First-principles data

crystal  system  theory  remark  In 3d XPS binding energy shift vs. the mean over In atoms in the defect-free film [eV]
amorphous InGaZnO4 of low density (4.75 g/cm³)  In atom (neighbours O at 2.12, 2.15, 2.19 and 2.21 Å; H at 1.80 Å; nearest metal Ga at 3.31 Å; 1.8 Å from the defect) at an O vacancy holding one H (charge +1; as H on metal; the missing O was bonded to 1 In and 2 Ga; nearest metals In at 2.0 Å, Ga at 2.7 Å, Ga at 2.9 Å, Zn at 3.2 Å and Zn at 3.3 Å)  LAK ΔSCF on r2SCAN geometries  not checked against measurements; a learned potential made the glass; includes a lasting rearrangement of the glass; without the cell's charged background, about 0.2 eV higher per unit of positive charge  0.07